Simulation summary

1. clean Rh(111), gain peak (mostly the antisymmetric deformation of CH3 bonded to N) in the infrared difference spectrum (after less before, reacting groups only, field normal to the surface, 20 cm-1 line width) of the step SiMe3(NMe2) → SiMe3* + NMe2*, 1.0 nm² per periodic cell: r²SCAN+rVV10 (remark: such values missed their lab check in r2SCAN+rVV10; the product may have lower forms) harmonic wavenumber 1473 cm-1
2. solid Gd(thd)3(bipy), molecular solid, P-1, 2 f.u. per primitive cell, assumed isostructural with the dysprosium analogue: rev-vdW-DF2 (remark: this method missed its lab check on differences between like compounds; this functional's sublimation energies depend on the pseudopotentials) static sublimation energy (no vibrations) 208.6 kJ/mol, sublimation enthalpy at 298 K 204.3 kJ/mol, energy to separate the crystal into unrelaxed molecules 226.7 kJ/mol, energy change of a free molecule on relaxing from its shape in the crystal -18.1 kJ/mol
3. diamond-cubic Ge, defect pair of antimony on a lattice site and a monovacancy (Sb_Ge–V_Ge), at the measured lattice, charge -3, atom: Ge with 3 Ge at 2.45 to 2.46 Å and 1 Sb at 2.66 Å, 2.7 Å from the defect: r2SCAN Bader charge of Ge (ground state) -0.06 e, change in the Bader charge of Ge (from the perfect crystal) -0.06 e
4. cubic Y2O3 (Ia-3, No. 206), defect pair of a fluorine dopant on an oxygen site and hydrogen at an interstitial site (F_O–H_i), charge state 0, C1 symmetry: r2SCAN bond length H-Y (the shortest at the defect, 80-site cell, one k-point) 2.181 Å, mean distance from F to 2 Y neighbours (for the defect's F, 80-site cell, one k-point) 2.369 Å, net spin moment 0 μB
5. baddeleyite-type HfO2, scandium dopant on a hafnium site (Sc_Hf), charge +1, spin 1, about C1 symmetry, nucleus: O with 1 Sc at 2.16 Å and 2 Hf at 2.16 to 2.23 Å, with the most spin: DD-PBE0 on HSE06 geometries (remark: a lower, rearranged state exists) isotropic ¹⁷O hyperfine coupling a -21.1 MHz, axial ¹⁷O hyperfine coupling b (A∥ = a + 2b) -59.9 MHz, quadrupole coupling eQVzz/h of ¹⁷O -14.2 MHz, net spin on the atom (in its Voronoi cell) 0.805 electrons
6. In2O3 in the amorphous state, In atom (neighbours O at 2.09, 2.13, 2.13, 2.16, 2.41 and 2.62 Å; nearest metal In at 3.06 Å; 2.49 Å from the defect) at an O vacancy (charge +2; the missing O was bonded to 4 In; nearest metals In at 2.3 Å, In at 2.5 Å, In at 2.5 Å, In at 2.7 Å and In at 3.7 Å): r2SCAN (remark: such values missed their lab check, which had only other elements; a learned potential made the glass) quadrupole coupling C_Q of ¹¹⁵In -173 MHz, field-gradient asymmetry η 0.24
7. H/Si(001)-(2×1) (fully covered apart from the reacting sites), band of the antisymmetric Si-C stretch of C bonded to four Si (mixed with the rock of SiH2 bonded to C and Cl; the higher in wavenumber of 2 such; one mode per cell) at the reacting site after the step SiH2Cl2(g) → SiH2Cl* + Cl* (at the two atoms of one dimer (bare Si and bare C)), 2.4 nm² per periodic cell: PBEsol (remark: the product may have lower forms) harmonic wavenumber 615 cm-1
8. WS2 (P6_3/mmc, No. 194), 2H, (0001)[2-1-10] shear, all other stress components relaxed: optB88-vdW (remark: not checked against measurements) engineering shear strain at the peak stress 6.5 %
9. clean Al(111), Cl atom (bonded to Al of the surface) of the adsorbed product of the step TiCl4 → TiCl3* + Cl*, coverage 0.91 × 10¹⁴ cm⁻²: RPBE ΔSCF on r²SCAN+rVV10 geometries (remark: its lab check passed, but had no case like this; the product may have lower forms) core-level Cl 2p3/2 binding energy (from the Fermi level, calibrated to one measured line) 198.14 eV
10. (101)-oriented alpha-cristobalite SiO2 with 4.9 Q3 Si-OH surface sites per nm², band of the symmetric C-H stretch of CH3 bonded to N (one mode per cell) at the reacting site after the step O-HfCl3* + MeNH2 → O-HfCl2(NHMe)* + HCl (earlier: HfCl4 binds at O-H and loses Cl as HCl), 1.6 nm² per periodic cell: rev-vdW-DF2 (remark: the product may have lower forms) mean length of the stretching bonds 1.103 Å
11. near-interface nitrogen interstitial in SiO2/Si(001) model 2, depth 1.3 Å in Si (interface 1), bonded to 3 Si in charge state +1 and to 3 Si in charge state -1: HISS (remark: one site in one model; shallow levels aren't counted; includes a wider rearrangement of the stack; the defect moves or rebonds away from this site) stable charge with the Fermi level at the VBM of Si 1 e, stable charge with the Fermi level at the CBM of Si -1 e
12. La2O3 in the amorphous state, reaction La-O + HCl → La-Cl + H-O of one molecule with one La-O bond, at one 2.78 Å bond picked for a low transition state and for a low product, with the attacked La bonded to 7 O, and the leaving O to 4 La at angles of 83°, 103° and 163° to the bond: PBE0-D3(BJ) on r²SCAN+rVV10 geometries (remark: a learned potential made the glass) calculated gap of the cell at Γ (before the molecule comes) 5.41 eV
13. clean Co(0001), O atom (bonded to C, and to 2 Co of the surface) of intact adsorbed tricarbonyl(1,3-cyclohexadiene)ruthenium, coverage 1.19 × 10¹⁴ cm⁻²: r²SCAN ΔSCF on r²SCAN+rVV10 geometries (remark: its lab check passed, but had no case like this) core-level O 1s binding energy (from the Fermi level, calibrated to one measured line) 531.52 eV
14. V_O with added S near the a-SiO2/a-InGaZnO4 interface, 3.3 Å into the a-InGaZnO4 from interface 1: HISS (remark: one site in one model; a metastable level in HSE06; the glass itself may hold the carrier; the same calculation in HSE06 missed its lab check) transition level above valence band of amorphous InGaZnO4 (+2/+1) 3.35 eV
15. a-SiO_x with x = 1.75 (simulation cell: Si40O70), reaction Si-O + HCl → Si-Cl + H-O of one molecule with one Si-O bond, at one 1.64 Å bond picked for a low product, with the attacked Si bonded to 3 O and 1 Si, and the leaving O to 2 Si at an angle of 139° to the bond, in the product: r²SCAN+rVV10 (remark: the glass is a bond-switching model) distance from the attacked Si to the leaving O 3.52 Å, distance from the attacked Si to the molecule's Cl 2.05 Å, distance from the molecule's Cl to the transferred H 2.61 Å, distance from the leaving O to the transferred H 0.96 Å
16. clean anatase TiO2(101), C atom (bonded to 2 H, C and Al; one of 2 alike) of intact adsorbed AlEt3, coverage 0.86 × 10¹⁴ cm⁻²: PBEsol ΔSCF on r²SCAN+rVV10 geometries (remark: not checked against measurements; at best metastable, as a reacted form is lower) core-level C 1s binding-energy shift (relative to C bonded to 2 H, C and Al in gaseous AlEt3) -1.23 eV
17. zinc-blende ZnSe, defect pair of an indium dopant on a zinc site and a lithium dopant on a zinc site (In_Zn–Li_Zn), charge 0, atom: Li with 4 Se at 2.45 to 2.49 Å, part of the defect: PBEsol ΔSCF on r²SCAN geometries (remark: such values missed their lab check, which had only other elements) core-level Li 1s binding-energy shift (relative to Li on Zn's site at charge -1) 0.35 eV
18. monoclinic As2Se3, chromium dopant on an arsenic site (Cr_As), 4e site, 3-fold Se coordination, ⟨d⟩ = 2.42 Å: HSE06 (remark: less sure for a partly filled d or f shell; this method missed its lab check) transition level above valence band (0/-1) 1.25 eV, transition level below conduction band (0/-1) 0.78 eV
19. amorphous phase of In-Ga-Zn-O with 1:1:4 cation stoichiometry, O atom (bonded to 1 Ga and 2 Zn at 1.82 to 1.96 Å), quenched, defect-free, sample ID 6: HSE06 on r²SCAN geometries (remark: such values missed their lab check; a learned potential made the glass) quadrupole coupling C_Q of ¹⁷O 4.60 MHz
20. ordered Hf0.5Zr0.5O2 (Pc, No. 7), defect pair of a nitrogen dopant on an oxygen site and a silicon dopant on a hafnium site (N_O–Si_Hf), polar orthorhombic phase, Hf and Zr in alternate (001) planes, charge -1, at a 4-fold site of O, C1 symmetry, local vibrational mode: the 3rd highest of 3: PBEsol at r²SCAN's lattice (remark: its lab check passed, but had no case like this) harmonic wavenumber 824 cm-1
21. a shorted capacitor of wurtzite Al0.67Sc0.33N (0001) between Pt(111) electrodes, 8 cation planes thick, ordered alloy with zigzag chains of the rarer cation, fcc Pt strained to fit the film, abrupt single-domain model, polarized from bottom to top, with one added H atom in the layer of cation plane 6 from the bottom, one per 55 Å², neutral cell, planes counted from the interface that the polarization points away from: r²SCAN+rVV10 (remark: not checked against measurements) defect-induced band shift relative to the Fermi level in cation plane 1 -0.13 eV, defect-induced band shift relative to the Fermi level in cation plane 2 -0.27 eV, defect-induced band shift relative to the Fermi level in cation plane 3 -0.45 eV, defect-induced band shift relative to the Fermi level in cation plane 4 -0.59 eV, defect-induced band shift relative to the Fermi level in cation plane 5 -0.67 eV, defect-induced band shift relative to the Fermi level in cation plane 6 -0.88 eV
22. monoclinic ZrO2, defect pair of a carbon dopant on an oxygen site and a magnesium dopant on a zirconium site (C_O–Mg_Zr), charge 0, spin 1, on the O site with 3 Zr at a mean 2.09 Å, about C1 symmetry, nucleus: Zr with 6 O at 2.11 to 2.20 Å and 1 C at 2.36 Å, 2.36 Å from the atom with the most spin: PBEsol on HSE06 geometries (remark: the isotropic part lacks core polarization) axial ⁹¹Zr hyperfine coupling b (A∥ = a + 2b) -5.45 MHz
23. AlN in the zinc blende structure with As on 8.33% of anion sites, no external stress, supercell composition Al48N44As4: r²SCAN+rVV10 mean Bader charge of Al 2.47 e, mean Bader charge of N -2.49 e, mean Bader charge of As -2.26 e
24. NbAs (I4_1md, No. 109), free-standing (100) slab, 1.73 nm thick,, 10-layer slab: PBEsol + non-self-consistent spin-orbit coupling on rescaled r²SCAN geometries (remark: functionals differ widely on its moments) density of states at the Fermi level 0.401 states/(eV atom)